Computed values

A neutral Pt vacancy in ScHf2Pt2 (P4/mbm) (30-atom cell, from the pure elements) was studied in vdW-DF2 (remark: doubtful: it includes the strain energy of another functional's geometry), where its E_form equals 2.80 eV.
Within r2SCAN+rVV10, a neutral nickel-site vacancy (VNi) in Hf₂Pt₃Ni₃ (P6₃/mmc, #194) (relative to the pure elements, supercell of 48 atoms) is found to have an E_form of 1.65 eV.
A neutral interstitial carbon atom (Cᵢ) in RhZn₇ (Fm3̄m, #225) (Zn-rich limit, 32-atom supercell) was studied in hybrid DFT (HSE06) (remark: doubtful: it includes the strain energy of another functional's geometry), where its E_form equals 3.27 eV.
A neutral sodium-on-zirconium antisite (NaZr) in Na₂MgZrSe₄ (P2/m, #10) (relative to the pure elements, supercell of 32 atoms) was studied in DFT (r2SCAN), where its E_form equals 5.24 eV.
Within PET-OMAD-S (machine-learned potential), a neutral palladium interstitial (Pdᵢ) in Pd₁₃Tl₉ (P3̄m1, #164) (Tl-rich limit, 44-atom supercell) is found to have an E_form of 1.16 eV.
A neutral tellurium-on-arsenic antisite (TeAs) (site 1 of 2) in Sc₆Sb₂As₃Te (C2/m, #12) (relative to the pure elements, supercell of 36 atoms) was studied in PET-OMat-S (machine-learned potential), where its E_form equals 0.58 eV.
A neutral gallium-site vacancy (VGa) in La₅GaAl₂ (I4/mcm, #140) (relative to the pure elements, supercell of 32 atoms) was studied in PET-OMat-S (machine-learned potential), where its E_form equals 1.88 eV.
Within DFT (LDA), a neutral magnesium-site vacancy (VMg) in MgInBr₃ (Pnma, #62) (relative to the pure elements, supercell of 40 atoms) (remark: doubtful: it includes the strain energy of another functional's geometry) is found to have an E_form of 3.81 eV.